DFT results

Ta₃SnS₆ (tantalum tin sulfide) in P6₃/mcm was studied in DFT (r2SCAN) (remark: doubtful: it includes the strain energy of another functional's geometry), where its formation energy equals -1.13 eV/atom. Within DFT (PBE), Li4CaCdSi2 in R-3m is found to have a formation energy of -0.20 eV/atom. Within PBE+U, Gd₃Hf₂AuBi₃ intermetallic in P6₃/mcm is found to have a formation energy of -0.52 eV/atom. HfTa₂NbN₄ (hafnium tantalum niobium nitride) in Cmmm was studied in PET-MAD-S 1.6 (machine-learned potential), where its formation energy equals -1.26 eV/atom.